Calculations on a Zn atom (bonded to 4 O; 3.52 Å from the defect) at an O vacancy holding one H (charge -1; as H on metal; the missing O was bonded to 3 In and 1 Zn; nearest metals Zn at 1.7 Å, In at 2.0 Å, In at 2.3 Å, In at 2.3 Å and Zn at 3.0 Å) in a-InGaZnO4 with r2SCAN (remark: not checked against measurements; a learned potential made the glass; it may ionize in a larger cell; metals trap two of the electrons, and in HSE06 such forms are almost never as stable as charge +1; without the cell's charged background, about 0.2 eV higher per unit of positive charge; with the core hole its sign may differ) yield an initial-state chemical shift of the Zn 1s binding energy from its mean in the defect-free film of 0.11 eV and a defect-induced initial-state shift in the Zn 1s binding energy of the same atom of 0.01 eV.